DFT-r2SCAN run on Sc-Pt-Cu compound Sc4Pt3Cu (space group Pm, monoclinic) finished: heat of formation = -1.1 eV/atom
DFT-r2SCAN run on Sr-Ni-Zn compound SrNiZn (space group P-6m2, hexagonal) finished: ρλ product along the least favorable axis = 21.8 ×10⁻¹⁶ Ω m²
DFT-r2SCAN run on Ba-Mg-Ir-Ga compound Ba2MgIr2Ga (space group Ibam, orthorhombic) finished: average interband dielectric loss factor ε″ over the 800–2500 nm band = 24
r2SCAN+U run on Cr2Ti6O15 (space group P-1) finished: hole eff. mass (b direction) = 9.2 m₀
DFT-r2SCAN run on Sc-Mg-Zn compound ScMg3Zn8 (space group P3m1, trigonal) finished: K0 = 80 GPa
DFT-r2SCAN run on Nb-Ga compound Nb2Ga (space group P42/mnm, tetragonal) finished: reflectivity at 450 nm = 54 %, reflectivity at 550 nm = 57 %, reflectivity at 633 nm = 62 %, reflectivity at 650 nm = 62 %
DFT-r2SCAN run on Ca-Sc-Ga compound CaSc3Ga4 (space group P4/mmm, tetragonal) finished: absorption cross section per particle volume (C_abs/V) for a small sphere immersed in water, 400 to 700 nm = 13 μm²/μm³, absorption cross section per particle volume (C_abs/V) for a small sphere immersed in water, 700 to 1350 nm = 4.2 μm²/μm³
DFT-r2SCAN run on Y-Co-Zn compound YCo4Zn (space group F-43m, cubic) finished: heat of formation = -0.1 eV/atom